DFT results

A 2D sheet of ordered Hf0.5Ti0.5Se2 [C2/m] (2L) was studied in r2SCAN+D3(BJ), where its calculated direct band gap equals 0.151 eV. The (100) surface of cesium monouranate (Cs2UO4) [I4/mmm] (10.9-Å-thick slab) was studied in HSE06, where its calculated bandgap energy equals 3.0 eV. A V_{Te} (q = 0) center (7-fold site) in Sc7Ge2Te2 [Imm2] (33-site supercell, all Δμ = 0 relative to the elemental phases) was studied in PET-OMat-S (machine-learned potential), where its E_form equals 3.6 eV. Within PET-OMAD-S (machine-learned potential), Nb2Zr2C3(001) surface [C2/m] (5.3-Å-thick slab) is found to have an E_surf of 2.1 J/m2.